Calculated properties

GaAl3N4 (Pm, No. 6), silicon-on-aluminum substitution (Si_{Al}), Wyckoff position 1b at (1.0, 0.5, 0.5)
functional: r2SCAN with HSE06 band edges
trap level Et − Ev (+/0): 4.88 eV
donor ionization energy (+/0): 0.05 eV